We ran r²SCAN on CaAg2Au8 (C2/m) and found that its colour CIELAB (L*) is 87, its colour CIELAB (a*) is 2, its colour CIELAB (b*) is 21 and its colour CIELAB (C*) is 21.
When Li2IrPtCd2In2 (P-4m2) is calculated with r²SCAN, the colour CIELAB (L*) is 78, the colour CIELAB (a*) is 7, the colour CIELAB (b*) is 13 and the colour CIELAB (C*) is 15.
When TiNb2Sb (Ama2) is calculated with r²SCAN, the colour CIELAB (L*) is 80, the colour CIELAB (a*) is -1, the colour CIELAB (b*) is 2 and the colour CIELAB (C*) is 3.
We ran r²SCAN on MgAu2Ga2 (P63/mmc) and found that its colour CIELAB (L*) is 87, its colour CIELAB (a*) is 3, its colour CIELAB (b*) is 3 and its colour CIELAB (C*) is 4.